Task: estimate the transition-state theory on HSE06-D3(BJ)//r²SCAN+rVV10 result for the reaction SiH4(g) + Cl* → H* + SiH3Cl(g) (exchange with a surface group; the two bonds swap partners) at a surface Si atom on Cl-covered Si(110) (1.25 nm² cell) (remark: not checked against measurements; includes the strain of a crowded layer).
Answer: log10 of the number of barrier crossings per second per free site from the gas at 1 Torr, 400 °C -13.4, log10 of the number of barrier crossings per second per free site from the gas at 1 Torr, 600 °C -9.7, log10 of the number of barrier crossings per second per free site from the gas at 1 Torr, 800 °C -7.4, log10 of the number of barrier crossings per second per free site from the gas at 1 Torr, 1000 °C -5.8 and log k (base 10, s⁻¹) referenced to the adsorbed state, T = 400 °C -6.5